Computed values

Formula, Space group, System, Functional, Remark, Result
PdAu3In2, No. 12, -, DFT-HSE06, -, "near-Fermi-level density of states (DOS, window half-width ≈ 0.4 eV) 0.260 states/eV per atom"
TaWS4, No. 59, "V_S[0] center (next to 2 Ta and 1 W), 24-atom cell", HSE06+D3(BJ), -, "near-Fermi-level density of states (DOS, window half-width ≈ 0.4 eV) 0.214 states/eV per atom"
Y2InN, No. 166, -, optB86b-vdW, -, "near-Fermi-level density of states (DOS, window half-width ≈ 0.4 eV) 0.559 states/eV per atom"
GePTe3, No. 11, -, DFT-HSE06, -, "near-Fermi-level density of states (DOS, window half-width ≈ 0.4 eV) 0.333 states/eV per atom"
SrCa2LaIr, No. 123, -, DFT-HSE06, -, "near-Fermi-level density of states (DOS, window half-width ≈ 0.4 eV) 0.594 states/eV per atom; Voigt–Reuss–Hill shear modulus 19.10 GPa; Young's modulus (Voigt–Reuss–Hill average) 48.36 GPa; elastic stiffness coefficient c11 57.19 GPa; elastic stiffness coefficient c12 14.22 GPa; elastic stiffness coefficient c13 19.93 GPa"
La5Si2Sb, No. 69, "V_La[0] center (site 1 of 3), 32-atom cell", DFT-HSE06, "doubtful: the cells may differ in a second way, such as a distortion that only some of them made, so their differences needn't come from the stated change", "near-Fermi-level density of states (DOS, window half-width ≈ 0.4 eV) 0.927 states/eV per atom"
famatinite-type Cu3SbSe4, -, -, r2SCAN+D3(BJ), -, "near-Fermi-level density of states (DOS, window half-width ≈ 0.4 eV) 0.317 states/eV per atom"
V3Mo2, R-3m, -, DFT-PBEsol, -, "near-Fermi-level density of states (DOS, window half-width ≈ 0.4 eV) 0.948 states/eV per atom"
WMoSi2, No. 99, "Ta_Mo center, 1 in 8", SG4, -, "near-Fermi-level density of states (DOS, window half-width ≈ 0.4 eV) 0.324 states/eV per atom"
Ta2NbNi3Al6, No. 8, "Nb_Al[0] center (site 1 of 6), 36-atom cell", DFT-HSE06, -, "near-Fermi-level density of states (DOS, window half-width ≈ 0.4 eV) 0.441 states/eV per atom"
Sr5Tl3, No. 69, "V_Tl[0] center (site 1 of 3), 32-atom cell", DFT-HSE06, -, "near-Fermi-level density of states (DOS, window half-width ≈ 0.4 eV) 0.887 states/eV per atom"
WAl5, No. 182, "Mo_Al center (site 3 of 3), 1 in 30", DFT-PBEsol, -, "near-Fermi-level density of states (DOS, window half-width ≈ 0.4 eV) 0.292 states/eV per atom"